DFT results

formula; symmetry; system; method; remark; result
HfZr2C3; P3m1; -1.6% biaxial strain in the (0001) plane; PBEsol; without LO-TO splitting; highest phonon wavenumber at q = 0 (without LO–TO splitting) 678 cm⁻¹
V2Rh2ZnIn; P4mm; -; HSE06; -; largest normal-mode wavenumber at the simulation cell's Brillouin-zone center 341.1 cm⁻¹
BaGa2Se2Te2; Cccm; -; r2SCAN+D3(BJ)-ATM; doubtful: it includes the strain energy of another functional's geometry; enthalpy of formation -1.09 eV per atom
CdTe5; P2/m; -; PBEsol; -; ⟨d⟩ from the Cd site to its 6 NNs 2.992 Å
MgCdSi2P4; I-4; -2.4% equibiaxial strain in (001); HISS; -; "calculated minimum direct band gap 2.657 eV; E_strained − E_unstrained 8.657 meV/atom; average in-plane normal stress (+ tensile, − compressive) -2.856 GPa"
LiCd2GaS4; I-42m; +3% equibiaxial strain in (001); HSE03; -; atomic volume 23.3 Å^3/atom
Ga2Al5P7; Imm2; -; AM05; doubtful: it includes the strain energy of another functional's geometry; enthalpy of formation -0.50 eV per atom
BaVN2; P4/nmm; -; HISS; -; lowest ω_opt(Γ) (< 0 if imaginary) -886.8 cm⁻¹
Li2MgC2O6; R-3m; -; MACE-MPA-0 (machine-learned potential); -; lowest ω_opt(Γ) (< 0 if imaginary) -184.8 cm⁻¹
Ca2BiSbO6; R-3; -; LDA; -; calculated minimum direct band gap 3.107 eV
barium nickel trioxide; P6_3mc; +2% biaxial strain in (0001), no Poisson relaxation; r2SCANh; -; calculated electronic band gap 2.76 eV
HfZrN2O; I4mm; -; r2SCAN; doubtful; average electron effective mass 0.36 mₑ